According to PBEsol, a 2D sheet of WZrS₃Se has a formation energy of -1.0 eV per atom.

According to PBEsol, ordered CdSe₀.₅Te₀.₅ in P4̄m2 has a formation energy of -0.5 eV per atom.

According to MACE-MPA-0 (machine-learned potential), VSi4C4Sn in Imm2 has a formation energy of 0.1 eV per atom.

At the PBE level, CdSiSb₂ in P4/mmm (remark: doubtful: it includes the strain energy of another functional's geometry) shows a formation energy of 0.4 eV per atom.

According to PET-OMat-S (machine-learned potential), Ce₃In in Pm3̄m has a formation energy of -0.2 eV per atom.

According to rSCAN, TlGaSeTe in C2 (remark: doubtful: it includes the strain energy of another functional's geometry) has a formation energy of -0.3 eV per atom.

According to PBEsol, NiAgSi₄ in P4/mmm has a formation energy of 0.0 eV per atom.

At the PBE+D3 level, ordered In₂S₁.₅Te₁.₅ in Cm shows a formation energy of -0.5 eV per atom.

According to BLYP, ordered W₀.₂₅Mo₀.₇₅N in P2/m (remark: doubtful: it includes the strain energy of another functional's geometry) has a formation energy of -0.5 eV per atom.

At the LDA level, CrTiC₂ in R3̄m (remark: doubtful: it includes the strain energy of another functional's geometry) shows a formation energy of -0.4 eV per atom.

At the LDA level, CaPbNb₂O₆ in P4mm (remark: doubtful: it includes the strain energy of another functional's geometry) shows a formation energy of -2.7 eV per atom.

At the rev-vdW-DF2 level, ScGaN2 in R-3m shows a formation energy of -1.1 eV per atom.